LDA run on InSiO3 [P-31m] finished: elastic Debye temperature = 483.6 K